Q: What does DFT-r2SCAN give for Sn<sub>P</sub> (next to 4 Al) in trigonal GaAl<sub>5</sub>N<sub>3</sub>P<sub>3</sub> (space group P3m1, trigonal) (1 in 12) (remark: doubtful)?
A: The net spin moment of the cell is 0.226 μB and the largest spin moment on one atom is 0.008 μB.